compound & system & functional & remark & permeation activation energy EP (maximum along the most favorable pathway through the glass, measured from the free gas) [eV] & diffusion activation energy ED (maximum along the most favourable pathway through the glass, measured from the most stable site) [eV] \\
\hline
compacted amorphous SiO2 & one Ar atom, single-cell bottleneck in a ring containing 9 silicon and 9 oxygen atoms, center-to-nearest-atom distance 1.99 Å in the pristine glass, closest approach 2.54 Å between Ar and O & r²SCAN on r²SCAN+rVV10 geometries & not checked against measurements; the glass is a bond-switching model & 2.48 & 2.19 \\